Computed values

Mg3BeAl8O16 (space group P63mc) | r2SCAN meta-GGA | average on-site IFC (Mg) 219 N/m | average on-site IFC (Be) 273 N/m | average on-site IFC (Al) 353 N/m | average on-site IFC (O) 287 N/m
rhombohedral LaCuO₃ | r2SCAN meta-GGA | average on-site IFC (La) 155 N/m | average on-site IFC (Cu) 324 N/m | average on-site IFC (O) 147 N/m
Ba₃Se₂S (space group P3̄m1) | r2SCAN+rVV10 | average on-site IFC (Ba) 70 N/m | average on-site IFC (Se) 61 N/m | average on-site IFC (S) 57 N/m
ZnInGaSeS3 (space group P1) | r2SCAN meta-GGA | average on-site IFC (Zn) 102 N/m | average on-site IFC (In) 157 N/m | average on-site IFC (Ga) 180 N/m | average on-site IFC (Se) 136 N/m | average on-site IFC (S) 142 N/m
Sc₂CF₂ (space group R3̄m) | r2SCAN+rVV10 | average on-site IFC (Sc) 223 N/m | average on-site IFC (C) 228 N/m | average on-site IFC (F) 92 N/m
CsTi₂Cl₇ (space group P2₁/m) | r2SCAN+U+rVV10 | average on-site IFC (Cs) 24 N/m | average on-site IFC (Ti) 192 N/m | average on-site IFC (Cl) 82 N/m
K8Bi2Se (space group Immm) | r2SCAN+rVV10 | average on-site IFC (K) 23 N/m | average on-site IFC (Bi) 39 N/m | average on-site IFC (Se) 34 N/m
rock-salt HoSe | r2SCAN meta-GGA | average on-site IFC (Ho) 88 N/m | average on-site IFC (Se) 133 N/m
CaMgIn₂ (space group Fm3̄m) | r2SCAN meta-GGA | average on-site IFC (Ca) 69 N/m | average on-site IFC (Mg) 39 N/m | average on-site IFC (In) 52 N/m
Ca₂CdAs₂ (space group Cmc2₁) | r2SCAN+rVV10 | average on-site IFC (Ca) 71 N/m | average on-site IFC (Cd) 93 N/m | average on-site IFC (As) 102 N/m
Ca3ZnMnO6 (space group R-3c) | r2SCAN+U | average on-site IFC (Ca) 132 N/m | average on-site IFC (Zn) 131 N/m | average on-site IFC (Mn) 495 N/m | average on-site IFC (O) 174 N/m
LaRhIrO₆ (space group P3̄1c) | r2SCAN meta-GGA | average on-site IFC (La) 111 N/m | average on-site IFC (Rh) 501 N/m | average on-site IFC (Ir) 677 N/m | average on-site IFC (O) 199 N/m